Gold as a solute on the (111) face of Ni (space group Fm-3m) (Au substituting for a mid-terrace surface Ni atom on unreconstructed vicinal (332), close-packed B-type steps (triangular microfacet), terrace width 11.3 Å, one Au per 7.3 Å of step) was studied in r²SCAN+rVV10 on rescaled PBEsol geometries, where its magnetic moment on the Au atom equals 0.0 μ_B.